Calculated properties

## HfO2 [Pca21], F on O's site next to Sr on Hf's site, charge 0, spin 1/2, on the O site with 3 Hf at a mean 2.10 Å, about C1 symmetry, nucleus: Hf with 7 O at 2.01 to 2.33 Å, 2.08 Å from the atom with the most spin
DD-PBE0 on HSE06 geometries results
remark: this charge is never the stable one; the electron may be partly the host's own; the isotropic part lacks core polarization
A_iso(¹⁷⁷Hf): -23.4 MHz
axial part (A∥ − A_iso)/2 of the ¹⁷⁷Hf hyperfine tensor: -0.92 MHz

## HfZrO4 [Pc], complex formed by silicon on the hafnium site and silicon on the hafnium site, polar orthorhombic phase, Hf and Zr in alternate (001) planes, charge -1, spin 1/2, about C1 symmetry, nucleus: Hf with 7 O at 2.10 to 2.24 Å, 3.68 Å from the atom with the most spin
PBEsol on HSE06 geometries results
remark: hardly checked against measurements for such a metal; this charge is never the stable one; the isotropic part lacks core polarization
A_iso(¹⁷⁷Hf): 13.3 MHz
axial part (A∥ − A_iso)/2 of the ¹⁷⁷Hf hyperfine tensor: -0.25 MHz